Simulation summary

NaCl-type RbBr, neutral bromine vacancy, 32-atom cell, Br-rich / optB88-vdW (remark: doubtful: it includes the strain energy of another functional's geometry) / defect formation enthalpy ΔHf: 5.43 eV